Computed values

CO/Si(111):Cl, with each top-layer Si bonded to a single Cl, coverage 0.87 per nm², intact by ωB97M-V//r²SCAN+rVV10 (remark: not checked against measurements) -> adsorption energy (negative if bound) -0.09 eV